When Mn_W in sanmartinite (ZnWO4) (1 in every 4 substituted) is calculated with DFT-HSE06, the length of lattice vector a is 4.659 Å, the b-axis length is 5.699 Å, the unit-cell parameter c is 4.933 Å, the mean dopant-site bond length (CN = 6) is 1.874 Å and the relative change in volume per atom is -1.173 %.

We ran DFT-r2SCAN on Si substituting for Al (next to 2 P and 2 Sb) in Al3P2Sb (I-4m2) (1 in 15) and found that its length of lattice vector a is 4.012 Å, its unit-cell parameter c is 17.14 Å, its mean dopant-site bond length (CN = 4) is 2.436 Å and its relative change in volume per atom is -0.991 %.